DFT results

- a regular As-As bond near the interface of Al2O3 on As-terminated GaAs(001), 1.0 Å into the GaAs from interface 1, the upper As-terminated (001) face of GaAs against Al2O3, at a site bonded to 1 As + 2 Ga: r²SCAN (remark: one site in one model; one charge is only metastable; the same calculation in HSE06 missed its lab check) ε(0/-1) − E_VBM, GaAs 1.24 eV